Computed values

an adatom of H on free-standing monolayer WSe2 (2H) under 2% biaxial compression
functional: r²SCAN+rVV10
remark: the same atoms are lower as another defect; not checked against measurements
binding energy of the free neutral atom to the sheet (positive if bound): 0.35 eV